{"formula": "gas-phase ion-pair formation e⁻ + AlCpCl → AlCl⁺ + Cp⁻ + e⁻", "xc": "B2GP-PLYP-D3(BJ)//ωB97X-D3(BJ)", "remark": "not checked against measurements", "thermochemical onset at 0 K [eV]": 8.89}
{"formula": "CO⁺ + Ru(CO)₃(NH₃) + 2e⁻ fragmentation channel of gas-phase Ru(CO)₄(NH₃) under electron impact", "xc": "r²SCAN-D4//ωB97X-D3(BJ)", "remark": "not checked against measurements", "thermochemical onset at 0 K [eV]": 15.19}
{"formula": "electron-impact ionization of [CuCl]2(g) with fragmentation (ion: CuCl⁺, neutral: CuCl, outgoing electrons: 2)", "xc": "ωB97M-V//ωB97X-D3(BJ)", "remark": "not checked against measurements", "thermochemical onset at 0 K [eV]": 12.22}
{"formula": "gas-phase negative ion formation via e⁻ + BO₂ → BO + O⁻", "xc": "CCSD(T)//ωB97X-D3(BJ)", "remark": "not checked against measurements", "thermochemical onset at 0 K [eV]": 4.03}
{"formula": "gas-phase ion-pair formation e⁻ + Hf(NMe2)3(OEt) → Hf(NMe2)2(OEt)⁺ + NMe2⁻ + e⁻", "xc": "B2GP-PLYP-D3(BJ)//ωB97X-D3(BJ)", "remark": "not checked against measurements", "thermochemical onset at 0 K [eV]": 9.03}
{"formula": "electron-induced dipolar dissociation of gaseous BrNO into Br⁻ and NO⁺", "xc": "r²SCAN-D4//ωB97X-D3(BJ)", "remark": "not checked against measurements", "thermochemical onset at 0 K [eV]": 7.78}
{"formula": "Sb(SiH₃)⁻ + SiH₃ channel of dissociative attachment to Sb(SiH₃)₂ in the gas phase", "xc": "r²SCAN-D4//ωB97X-D3(BJ)", "remark": "not checked against measurements", "thermochemical onset at 0 K [eV]": 0.60}
{"formula": "the gas-phase dissociative electron attachment e⁻ + MoF5(SH) → MoF5 + SH⁻", "xc": "B2GP-PLYP-D3(BJ)//ωB97X-D3(BJ)", "remark": "not checked against measurements", "thermochemical onset at 0 K [eV]": -0.71}
{"formula": "gas-phase dissociative electron attachment e⁻ + BH(OiPr) → BH⁻ + OiPr", "xc": "PBE0-D3(BJ)//ωB97X-D3(BJ)", "remark": "not checked against measurements", "thermochemical onset at 0 K [eV]": 4.98}
{"formula": "gas-phase ion-pair formation e⁻ + BMe2Cl → BMe2⁺ + Cl⁻ + e⁻", "xc": "ωB97M-V//ωB97X-D3(BJ)", "remark": "not checked against measurements", "thermochemical onset at 0 K [eV]": 7.71}
{"formula": "electron-induced heterolysis Ge(NH₂)₃ → Ge(NH₂)₂⁺ + NH₂⁻ in the gas phase", "xc": "ωB97M-V//ωB97X-D3(BJ)", "remark": "not checked against measurements", "thermochemical onset at 0 K [eV]": 9.41}
{"formula": "gas-phase dissociative electron attachment e⁻ + InH2(OSiMe3) → InH(OSiMe3)⁻ + H", "xc": "PBE0-D3(BJ)//ωB97X-D3(BJ)", "remark": "not checked against measurements", "thermochemical onset at 0 K [eV]": 0.84}